First-principles data

At the r²SCAN on r²SCAN+rVV10 geometries level, intact adsorbed EtOH on amorphous InGaZnO4 surface with OH at an areal density of 6.9 nm⁻² (coverage 0.86 × 10¹⁴ cm⁻²) (remark: one small patch, and a learned potential made the glass; the surface is metastable, as it has a lower form) shows a shift of the vacuum level by the adsorbate (relative to the adsorbate-free surface) of -0.32 eV.